PBEsol on HSE06+D3(BJ) geometries gives a Se vacancy (charge -2; 1.6 Å into the monolayer WSe2 from the interface; nearest its centre are W at 2.4 Å, W at 2.4 Å and W at 2.6 Å) in a stack of a-HfO2 on monolayer WSe2 (remark: atoms' shifts narrowly missed their lab check; one small model of the interface) an initial-state Se 3d BE with the defect minus that without it, for one atom 3.3 Å from the defect center of -0.58 eV, an initial-state Se 3d BE with the defect minus that without it, for one atom 3.5 Å from the defect center of -0.93 eV, an initial-state O 1s BE with the defect minus that without it, for one atom 3.5 Å from the defect center of -0.20 eV, an initial-state Hf 4f BE with the defect minus that without it, for one atom 3.9 Å from the defect center of -0.16 eV, a defect-induced ΔEB(W 4f) (initial state, averaged over 2 atoms 4.1 Å from the defect center) of -0.54 eV and an initial-state W 4f BE with the defect minus that without it, for one atom 4.2 Å from the defect center of -0.60 eV.